P4/mmm MnAl(001) on Pm-3m FeCo(110); r2SCAN+rVV10; ideal work of separation (W_sep) 3.82 J m-2; shortest film–substrate distance 2.42 Å
HfW2 on H-terminated diamond(001); r2SCAN with HSE06 band edges (remark: this method failed its lab check); electron Schottky barrier 4.60 eV; hole Schottky barrier 0.70 eV
TiSi on Si(001), with interfacial H; r2SCAN with HSE06 band edges (remark: this method failed its lab check); electron Schottky barrier 0.47 eV; hole Schottky barrier 0.65 eV
B6O(01-12) [R-3m]/ZrO2(100) [P4_2/nmc] interface; r2SCAN+rVV10 with HSE06 band edges; E_v(film) - E_v(substrate) 2.68 eV; E_c(film) - E_c(substrate) -0.21 eV